Simulation summary

Task: estimate the PBEsol result for the Ga3In2As4Sb(010) surface [Cm, no. 8] (8.4 Å thick film).
Answer: ionisation energy 4.90 eV

Q: What does revPBE give for the InSc4N5(110) surface [C2/m, no. 12] (12.1 Å thick film)?
A: The ionisation energy is 3.41 eV.

Task: estimate the LDA result for a (111)-oriented surface of cubic diamond (C) (10.3 Å film with H-terminated surfaces).
Answer: ionisation energy 3.86 eV

Task: estimate the r²SCAN+D3(BJ)-ATM result for the tetragonal GeO2(101) surface (12.1 Å thick film).
Answer: ionisation energy 7.68 eV

Q: What does PBE+D3(BJ) give for a sheet of InGaSe3 [R3m] (1 layer) (remark: doubtful)?
A: The ionisation energy is 6.13 eV.

Q: What does LDA give for the (001) surface of KNaTe [Pnma] (4.6 Å film)?
A: The ionisation energy is 3.46 eV.

Q: What does PBEsol give for the ZnCdMg2O4(11-20) surface [P3m1, no. 156] (5.0 Å thick film)?
A: The ionisation energy is 5.67 eV.

Task: estimate the PBE result for the (11-20) surface of MgZnS2 [R3m] (7.8 Å film).
Answer: ionisation energy 6.24 eV

Task: estimate the BLYP result for the anti-CdCl2-type Cs2O(11-20) surface (6.2 Å thick film).
Answer: ionisation energy 1.23 eV

Task: estimate the PBE result for the ferroelectric orthorhombic ZrO2(100) surface (5.3 Å thick film) (remark: doubtful: the cells may differ in a second way, such as a distortion that only some of them made, so their differences needn't come from the stated change).
Answer: ionisation energy 7.27 eV

Task: estimate the PBEsol result for the SnSiO4(100) surface [P-421m, no. 113] (6.7 Å thick film).
Answer: ionisation energy 7.72 eV

Task: estimate the PBEsol result for the Si3GeSn2(100) surface [Imm2, no. 44] (8.2 Å film with H-terminated surfaces).
Answer: ionisation energy 4.42 eV

Q: What does PBE+D3 give for the Al3P2As(010) surface [Imm2, no. 44] (17.6 Å thick film)?
A: The ionisation energy is 5.49 eV.

Task: estimate the PBEsol result for the (10-10) surface of hexagonal-diamond Ge [P63/mmc] (13.9 Å film, hydrogen-capped).
Answer: ionisation energy 4.19 eV

Task: estimate the LDA result for the baddeleyite-type HfO2(001) surface (7.8 Å thick film) (remark: doubtful: the cells may differ in a second way, such as a distortion that only some of them made, so their differences needn't come from the stated change).
Answer: ionisation energy 7.53 eV

Q: What does PBE give for the BAlP2(11-20) surface [R3m, no. 160] (7.0 Å thick film)?
A: The ionisation energy is 5.40 eV.